rhombohedral GaAlNSb in R3m
functional: rev-vdW-DF2
formation enthalpy: -0.16 eV/atom

rhombohedral InGaO$_3$ in R32
functional: LDA
formation enthalpy: -2.00 eV/atom

cubic GaGe$_3$ in Fm-3m
functional: PET-OMat-S (machine-learned potential)
formation enthalpy: 0.25 eV/atom

orthorhombic NbW$_2$MoO$_8$ in Cmmm
functional: r2SCAN
remark: doubtful: it includes the strain energy of another functional's geometry
formation enthalpy: -2.19 eV/atom